{"compound": "C12H24CdN10O10", "space_group": "P-1", "method": "r²SCAN+rVV10", "Cd 4d PDOS per atom integrated over occupied states": 10, "mean energy of the filled cadmium 4d states measured from the valence band edge [eV]": -6.05, "C 2p PDOS per atom integrated over occupied states": 2.5, "mean energy of the filled carbon 2p states measured from the valence band edge [eV]": -5.58, "O 2p PDOS per atom integrated over occupied states": 4.9, "mean energy of the filled oxygen 2p states measured from the valence band edge [eV]": -3.74}
{"compound": "Au2Ba8RhSn", "space_group": "P2/m", "method": "DFT-r2SCAN", "enthalpy of formation [eV/atom]": -0.46}
{"compound": "IrRhSi2Y2", "space_group": "Pmc21", "method": "DFT-r2SCAN", "cell volume per atom [A^3/atom]": 17.9}
{"compound": "B4Co5Y2", "space_group": "Fmmm", "method": "DFT-r2SCAN", "spectral reflectance R(λ) at 450 nm [%]": 44, "spectral reflectance R(λ) at 550 nm [%]": 49, "spectral reflectance R(λ) at 633 nm [%]": 53, "spectral reflectance R(λ) at 650 nm [%]": 53}
{"compound": "As4HfNi4TiZr", "space_group": "Pm", "method": "DFT-r2SCAN", "Vzz(Hf) [×10²¹ V/m²]": -13.9, "quadrupole asymmetry parameter for hafnium": 0.93, "Hf quadrupolar coupling magnitude [MHz]": 1132, "highest Hf NQR frequency [MHz]": 220, "Vzz(Zr) [×10²¹ V/m²]": -2.83, "quadrupole asymmetry parameter for zirconium": 0.52}
{"compound": "Cl6Hg2KU", "space_group": "Fm-3m", "method": "DFT-HSE06", "size of the largest magnetic moment inside any uranium atomic sphere [μB]": 1.06}
{"compound": "Zr3RhIrAuZn3", "space_group": "P-6", "method": "DFT-r2SCAN", "Zr 4d PDOS per atom integrated over occupied states": 3.2, "DOS-weighted average of E − EF over occupied Zr 4d states [eV]": -2.41, "Rh 4d PDOS per atom integrated over occupied states": 8.4, "DOS-weighted average of E − EF over occupied Rh 4d states [eV]": -2.87, "Ir 5d PDOS per atom integrated over occupied states": 8.1, "DOS-weighted average of E − EF over occupied Ir 5d states [eV]": -3.16}
{"compound": "CuMnO6W", "space_group": "P42nm", "method": "r²SCAN+U", "cell volume per atom [A^3/atom]": 10.3}
{"compound": "BiCu2Sc5", "space_group": "I4/mcm", "method": "DFT-r2SCAN", "Fermi-level DOS projected onto Sc 3d orbitals (per eV per Sc atom)": 1.24, "Fermi-level DOS projected onto Cu 3d orbitals (per eV per Cu atom)": 0.10, "Fermi-level DOS projected onto Bi 6s orbitals (per eV per Bi atom)": 0.007, "Fermi-level DOS projected onto Bi 6p orbitals (per eV per Bi atom)": 0.16}
{"compound": "BaBiPd", "space_group": "P63/mmc", "method": "r²SCAN+rVV10", "real relative permittivity (n² − k²) at 633 nm": -0.66, "absorptive part ε2 of the complex permittivity for 633 nm light": 12}
{"compound": "NaWF5", "space_group": "C2/c", "method": "r²SCAN+U", "cell volume per atom [A^3/atom]": 15.4}
{"compound": "C18H13FO2", "space_group": "P21", "method": "r²SCAN+rVV10 shifted to the HSE06 gap", "optical absorption edge at 1 μm⁻¹ (direct transitions only) [eV]": 2.87, "calculated absorption onset relative to the band gap [eV]": 0.03, "optical absorption edge at 10 μm⁻¹ (direct transitions only) [eV]": 3.68, "direct optical absorption coefficient α at λ = 589 nm [per μm]": 0.00, "limiting efficiency of a 0.5-micrometre-thick solar cell based on the direct absorption spectrum [%]": 4.9}
{"compound": "LaY2", "space_group": "C2/m", "method": "DFT-r2SCAN", "N(EF) [per eV per atom]": 0.96}
{"compound": "BiMgO2F", "space_group": "P4mm", "method": "DFT-r2SCAN", "elastic constant C11 [GPa]": 170, "elastic constant C12 [GPa]": 87.9, "elastic constant C13 [GPa]": 39.3, "elastic constant C33 [GPa]": 50.4, "elastic constant C44 [GPa]": 22.3, "elastic constant C66 [GPa]": 97.6}
{"compound": "CrO6SnV", "space_group": "P42nm", "method": "r²SCAN+U", "magnetic moment [μB/atom]": 0.00}
{"compound": "GaIrSc", "space_group": "Pnma", "method": "DFT-r2SCAN", "average net Bader charge per Sc atom [e]": 1.63, "average net Bader charge per Ir atom [e]": -1.86, "average net Bader charge per Ga atom [e]": 0.23}
{"compound": "F6Ge2Mn", "space_group": "C2/c", "method": "r²SCAN+U", "enthalpy of formation [eV/atom]": -2.39}
{"compound": "Ag3CuF8Li3", "space_group": "C2/m", "method": "DFT-r2SCAN", "cell volume per atom [A^3/atom]": 11.8}
{"compound": "NaGd(SO4)2·H2O", "space_group": "P3221", "method": "DFT-r2SCAN", "average net Bader charge per Na atom [e]": 0.91, "average net Bader charge per Gd atom [e]": 2.33, "average net Bader charge per H atom [e]": 0.63, "average net Bader charge per S atom [e]": 4.09, "average net Bader charge per O atom [e]": -1.41}
{"compound": "HgIn4P4S", "space_group": "R3m", "method": "r²SCAN+rVV10", "electron effective mass for density of states calculations [m_0]": 0.078, "conduction-band effective DOS at 300 K [per cm³]": 5.5e+17, "energy separation between the two lowest conduction bands [eV]": 0.91, "effective mass of holes [m_0]": 0.54, "density of states effective mass of holes [m_0]": 1.1, "effective valence band density of states (300 K) [per cm³]": 3.1e+19}
{"compound": "F8NpRb2", "space_group": "I4/mmm", "method": "r²SCAN+U", "magnitude of the Np spin magnetic moment with spin-orbit coupling [μB]": 0.86, "net spin magnetic moment including spin–orbit interaction [μB per formula unit]": 0.90}
{"compound": "Ba2Au5Zn5", "space_group": "Amm2", "method": "DFT-r2SCAN", "plasma frequency ωp [eV]": 3.66, "Fermi-surface rms average of vF [×10⁵ m/s]": 5.07, "resistivity–mean free path product (ρλ) [×10⁻¹⁶ Ω m²]": 20.6, "smallest principal plasma frequency [eV]": 3.06, "largest principal value of ωp [eV]": 4.35, "resistivity × MFP along the best axis [×10⁻¹⁶ Ω m²]": 15.4}
{"compound": "Au7YZn5", "space_group": "Imm2", "method": "DFT-r2SCAN", "maximum ρλ over the transport axes [×10⁻¹⁶ Ω m²]": 16.1}
{"compound": "CaCuSb2Sr", "space_group": "Cmc21", "method": "r²SCAN+rVV10", "Cu 3d PDOS per atom integrated over occupied states": 9.8, "DOS-weighted average of E − EF over occupied Cu 3d states [eV]": -2.54, "Sb 5s PDOS per atom integrated over occupied states": 1.8, "DOS-weighted average of E − EF over occupied Sb 5s states [eV]": -8.77, "Sb 5p PDOS per atom integrated over occupied states": 4.6, "DOS-weighted average of E − EF over occupied Sb 5p states [eV]": -1.76}
{"compound": "Pd3Pt4Rh", "space_group": "I4/mmm", "method": "DFT-r2SCAN", "plasma frequency ωp [eV]": 6.07, "Fermi-surface rms average of vF [×10⁵ m/s]": 3.74, "resistivity–mean free path product (ρλ) [×10⁻¹⁶ Ω m²]": 6.07, "smallest principal plasma frequency [eV]": 5.56, "largest principal value of ωp [eV]": 6.31, "resistivity × MFP along the best axis [×10⁻¹⁶ Ω m²]": 5.67}
{"compound": "C14H16MnN2O6", "space_group": "P21/c", "method": "r²SCAN+rVV10", "elastic constant C44 [GPa]": 7.0, "elastic constant C55 [GPa]": 12.0, "elastic constant C66 [GPa]": 7.6, "elastic constant C15 [GPa]": 13.5, "elastic constant C25 [GPa]": 3.8, "elastic constant C35 [GPa]": 7.0}
{"compound": "HfSb", "space_group": "P63/mmc", "system": "121Sb Mössbauer spectrum", "method": "DFT-r2SCAN", "Sb isomer shift relative to InSb [mm/s]": 1.92, "antimony nuclear quadrupole coupling e²Qq [mm/s]": -0.85, "Vzz(Sb) [×10²¹ V/m²]": 1.95, "quadrupole asymmetry parameter for antimony": 0.00}
{"compound": "B2MoTi", "space_group": "Pmc21", "method": "DFT-r2SCAN", "mean Bader basin volume V_Bader of Ti [Å^3]": 8.6, "mean Bader basin volume V_Bader of Mo [Å^3]": 14.0, "mean Bader basin volume V_Bader of B [Å^3]": 9.3}
{"compound": "Pt2RhRu", "space_group": "I-4m2", "method": "DFT-r2SCAN", "Ru 4d PDOS per atom integrated over occupied states": 7.2, "DOS-weighted average of E − EF over occupied Ru 4d states [eV]": -2.89, "Rh 4d PDOS per atom integrated over occupied states": 8.2, "DOS-weighted average of E − EF over occupied Rh 4d states [eV]": -3.05, "Pt 5d PDOS per atom integrated over occupied states": 8.8, "DOS-weighted average of E − EF over occupied Pt 5d states [eV]": -3.98}
{"compound": "Al4CuPd3Y2", "space_group": "P-4m2", "method": "DFT-r2SCAN", "enthalpy of formation [eV/atom]": -0.78}
{"compound": "AsCoP", "space_group": "P21/c", "method": "DFT-HSE06", "calculated minimum direct band gap [eV]": 0.82, "calculated band-gap energy (incl. SOC) [eV]": 0.72}
{"compound": "Cs2Mn(SO4)F3", "space_group": "P21/c", "method": "r²SCAN+U", "mean-field critical temperature [K]": 18, "θCW [K]": -18, "spin-wave bandwidth [meV]": 2.3, "fastest spin-wave speed [km/s]": 1.3}